Simulation summary

TaWS₂Se₂ (P3m1), P-for-S substitution (PS) (next to 3 W), dopant: P, 25% / LDA / DOS within ~0.4 eV of E_F: 0.253 states/eV per atom
Ni₂B (I4/mcm) / r2SCAN+rVV10 / DOS within ~0.4 eV of E_F: 0.621 states/eV per atom
TaWMo2 (Cmm2), Ti substituting for Ta, 11.1% Ti / GGA-PBE / DOS within ~0.4 eV of E_F: 0.545 states/eV per atom
Hf₂Ge (I4/mcm), neutral Hf vacancy (VHf), 24-atom supercell / r²SCAN / DOS within ~0.4 eV of E_F: 0.590 states/eV per atom
ZrN (P63/mmc), C substituting for N, 25% C / rSCAN / DOS within ~0.4 eV of E_F: 0.260 states/eV per atom
WN (P63mc) / GGA-PBEsol / DOS within ~0.4 eV of E_F: 0.665 states/eV per atom
TaAl (R-3m), neutral Al vacancy (VAl), 32-atom supercell / revPBE / DOS within ~0.4 eV of E_F: 0.764 states/eV per atom
Heusler Co₂MnGa (Fm-3m), Fe-for-Mn substitution (FeMn), 1 out of 8 / GGA-PBE / DOS within ~0.4 eV of E_F: 0.560 states/eV per atom / spin polarization near E_F: 58.69 % / net magnetic moment of the simulation cell (spin only): 33.57 Bohr magnetons / largest local magnetic moment (spin contribution): 2.698 Bohr magnetons